Calculated properties

Crystal; Space group; lab value; Functional; Result
calcium monoselenide; P6_3/mmc, No. 194; CaSe (NaCl structure, Fm-3m): smallest direct gap = 4.9 eV (2 K, at X); r2SCAN meta-GGA; calculated E_g^dir 3.05 eV
GeSb2S4; R-3m, No. 166; -; r²SCAN+rVV10; formation energy -0.23 eV atom⁻¹